Computed values

Q: What does DFT-r2SCAN give for Sn4PbSe5 (I4/mmm, #139)?
A: The lattice parameter a is 4.278 Å, the c-axis length is 30.26 Å, the volumetric mass density is 6.458 g/cm3, the mean nearest-neighbour (NN) spacing is 2.985 Å and the minimum atomic pair distance r_min is 2.966 Å.

Task: estimate the PBE+D3(BJ) result for AlGaNAs (11-20) (P3m1, #156) (3.6 Å thick film) (remark: doubtful: it includes the strain energy of another functional's geometry).
Answer: surface energy γ 0.42 J/m2

Q: What does PBE+D3 give for a neutral P vacancy in Ga4PAs3 (I-42m) (32-atom cell) (remark: doubtful)?
A: The net spin magnetisation per cell is 0.000 μ_B and the largest atomic spin magnetic moment is 0.000 μ_B.

Task: estimate the PW91 result for neutral antisite Ag on the Sn sublattice (AgSn) in SnAlLi5Ag (R3m, #160) (32-atom simulation cell).
Answer: electronic DOS in a window of about ±0.4 eV centered on the Fermi energy 0.339 states/eV per atom

Task: estimate the DFT-PBEsol result for ZnLa3O4 (P-43m, #215) (remark: doubtful).
Answer: electronic DOS in a window of about ±0.4 eV centered on the Fermi energy 0.497 states/eV per atom

Q: What does DFT-PBE give for Hg on the In site (HgIn) (site 1 of 2) in In2CuTe4 (I-4, #82) (substitution level 1/10) (remark: doubtful)?
A: The electronic DOS in a window of about ±0.4 eV centered on the Fermi energy is 0.478 states/eV per atom.

Q: What does PET-OMAD-S (machine-learned potential) give for CdSe (110) (Fm-3m, #225) (12.0 Å thick film)?
A: The surface energy γ is 0.57 J/m2.

Experiment gives Ni (Fm-3m) a work function of 4.91 eV.
Task: estimate the DFT (LDA) result for hexagonal close-packed Ni (0001) (6.1 Å thick film).
Answer: WF 5.52 eV